Crystal, Symmetry, Case, Functional, Density of states within about 0.4 eV of the Fermi level [states/eV per atom]
Ba3Ge2Si2, Immm, "neutral vacancy on the Ge sublattice (V_Ge), 35-atom supercell", r2SCAN, 0.539